| crystal | case | method | remark | shortest bond length Ir-Ir [Å] | longest bond length Ir-Ir [Å] | bond length Ir-Si (to the adsorbate) [Å] |
|---|---|---|---|---|---|---|
| adsorbate-free Ir(111) | surface Ir atom (bonded to 9 Ir, and to Si of the adsorbate; level with the adsorbate-free surface's top heavy atom) beside intact adsorbed SiCl4, coverage 0.98 per nm² | r²SCAN+rVV10 | at best metastable, as a reacted form is lower | 2.71 | 2.76 | 2.33 |